First-principles data

[RPBE at r²SCAN's lattice] bixbyite In2O3, N_O–V_In pair, charge 0, C1 symmetry, local vibrational mode: the 2nd highest of 2, in a phonon gap (remark: its lab check passed, but had no case like this; may lie within the host's longitudinal optical band): harmonic wavenumber = 267 cm-1
[RPBE//rev-vdW-DF2] CH3NCCH on Al/Cu-terminated θ-CuAl2(101) (remark: the same calculation in rev-vdW-DF2 missed its lab check): formation energy (against CH4(g), NH3(g) and H2(g)) = 5.18 eV
[PBEsol ΔSCF on HSE06 geometries] SiO2/GaN(1-100), O atom (bonded to 2 Si at 1.62 Å with an angle of 142°; 4.8 Å from the defect's centre; 4.1 Å into the amorphous SiO2 from the interface) at an O vacancy (charge 0; 5.5 Å into the amorphous SiO2 from the interface) in a stack (remark: atoms' shifts narrowly missed their lab check; one small model of the interface): core-level O 1s binding-energy shift (relative to the same atom without the defect) = -0.03 eV, initial-state part of the O 1s shift (relative to the same atom without the defect) = -0.02 eV, final-state (screening) part of the O 1s shift (relative to the same atom without the defect) = -0.01 eV
[r2SCAN] cubic AuAl2 (space group Fm-3m), bound P–vacancy pair, with the vacancy on the Al site, (remark: not checked against measurements; the lowest interstitial has a host atom off its site, which may take a high barrier to reach; in the undisturbed crystal it would dissolve less, bind to vacancies more strongly and perhaps move faster): log10 of the vacancies per host atom needed to trap half of the P (100 °C) = -31.1, log10 of the vacancies per host atom needed to trap half of the P (400 °C) = -17.0, log10 of the vacancies per host atom needed to trap half of the P (800 °C) = -10.5
[r²SCAN-D4//ωB97X-D3(BJ)] gas-phase abstraction Cu(P(CH3)3)Cp + Cl → Cu(P(CH2)(CH3)2)Cp + HCl (remark: the same calculation in ωB97M-V missed its lab check on transition metals' reaction enthalpies): reaction enthalpy at 298 K = -32.4 kJ/mol
[PBE0-D3(BJ)//ωB97X-D3(BJ)] product complex of the gas-phase protolysis TaH2(CH3O)Cp2 + CH3OH → TaH(CH3O)2Cp2 + H2, S = 0 (remark: not checked against measurements): enthalpy at 298 K relative to the separated reactants = -43.9 kJ/mol
[RPBE//rev-vdW-DF2] CHCNH* → CHCN* + H* on Al/Cu-terminated η2-CuAl(001) (axes b < c < a) (remark: not checked against measurements): reaction energy (each species adsorbed separately) = -0.33 eV
[r2SCAN] Si, Au_Si–Bi_Si pair, overall spin moment 3 μB when the defect charge is +1, 2 μB when it is 0, metastable arrangement when it is 0 (remark: the spin is unsure; a lower electronic state was found; from an extrapolated curve; such barriers missed their lab check, and real ones can be far lower): classical capture barrier from the configuration-coordinate curves (electron capture at charge +1) = 1.37 eV